{"compound": "Zn4V2O9", "space_group": "P-3c1, trigonal", "method": "r2SCAN + spin-orbit coupling", "valence spin splitting [meV]": 0.00, "valence spin splitting coefficient α [eV Å]": 0.00, "conduction spin splitting [meV]": 0.00, "conduction spin splitting coefficient α [eV Å]": 0.00}
{"compound": "Hf3Ta2Ga3", "space_group": "P63/mcm, hexagonal", "method": "r2SCAN", "states at Fermi level with spin-orbit coupling [per eV per atom]": 0.35}
{"compound": "V(PO4)Cl", "space_group": "C2/c, monoclinic", "method": "r2SCAN+U", "net magnetic moment [μB/atom]": 0.00}
{"compound": "CaAu3AlSn", "space_group": "C2/c, monoclinic", "method": "r2SCAN", "electrons per atom (filled shells, Au 5d)": 9.7, "band centre from the Fermi level (filled shells, Au 5d) [eV]": -5.08, "electrons per atom (filled shells, Al 3p)": 2.3, "band centre from the Fermi level (filled shells, Al 3p) [eV]": -4.13, "electrons per atom (filled shells, Sn 5s)": 1.7, "band centre from the Fermi level (filled shells, Sn 5s) [eV]": -7.18}
{"compound": "Zr3Mn2Ni4", "space_group": "P-1", "method": "r2SCAN", "states at the Fermi level per eV per atom of its element (Zr 4d)": 1.06, "states at the Fermi level per eV per atom of its element (Mn 3d)": 0.42, "states at the Fermi level per eV per atom of its element (Ni 3d)": 0.52}
{"compound": "Hg3MnTe4", "space_group": "P-43m, cubic", "method": "r2SCAN+rVV10", "electron density of states mass [m_e]": 0.056, "effective density of conduction states at 300 K [per cm³]": 3.3e+17, "distance to the next conduction band of its spin [eV]": 0.75, "hole mass [m_e]": 0.66, "hole density of states mass [m_e]": 1.6, "effective density of valence states at 300 K [per cm³]": 5.1e+19}
{"compound": "Hf4CO", "space_group": "P21/c, monoclinic", "method": "r2SCAN", "mean Bader charge (Hf) [e]": 0.97, "mean Bader charge (C) [e]": -2.38, "mean Bader charge (O) [e]": -1.51}
{"compound": "Y2AgAu2", "space_group": "P4/mbm, tetragonal", "method": "r2SCAN", "states at Fermi level with spin-orbit coupling [per eV per atom]": 0.61}
{"compound": "TeO2F2", "space_group": "P4/mmm", "method": "r2SCAN+rVV10 shifted to the HSE06 gap", "calculated onset above band gap [eV]": 1.61, "onset of direct absorption at 10 per μm [eV]": 5.37, "direct absorption at 589 nm [per μm]": 0.00, "efficiency of an ideal solar cell 0.5 μm thick by direct absorption [%]": 0.2}
{"compound": "KTl2PuCl6", "space_group": "P21/c, monoclinic", "method": "r2SCAN+U", "site moments (Pu) [μB]": 4.72}
{"compound": "Tb2Rh3Si5", "space_group": "C2/c, monoclinic", "method": "r2SCAN", "mean interband ε2 from 800 to 2500 nm": 31}
{"compound": "Gd2B5", "space_group": "P21/c, monoclinic", "method": "r2SCAN", "net magnetic moment [μB/atom]": 0.00}
{"compound": "La3BiS6", "space_group": "R-3, rhombohedral", "method": "r2SCAN+rVV10", "mean electron effective mass [m_e]": 2.20}
{"compound": "SrIrSn2", "space_group": "Cmcm, orthorhombic", "method": "r2SCAN", "interband ε2 (3 eV)": 12, "interband ε2 (5 eV)": 7.4}
{"compound": "Pt6ZnGa8", "space_group": "R-3, rhombohedral", "method": "r2SCAN", "interband ε2 (3 eV)": 15, "interband ε2 (5 eV)": 7.5}
{"compound": "MgCu2-type TmAl2", "method": "r2SCAN", "unscreened plasma energy of free electrons [eV]": 4.07, "lowest plasmon [eV]": 15.05, "sunlight absorbed by an opaque piece [%]": 39, "daylight through a 10 nm film [%]": 12, "mean interband ε2 from 800 to 2500 nm": 31}